compound, case, theory, remark, stable charge state across the GaN band gap [e]
"Si dangling bond with three N back-bonds where B replaces the Si, near the Si3N4/GaN interface on the polar faces", "1.0 Å into the amorphous Si3N4 from interface 2, the N face, (000-1), of GaN against Si3N4", r²SCAN, one site in one model; shallow levels aren't counted, 0.00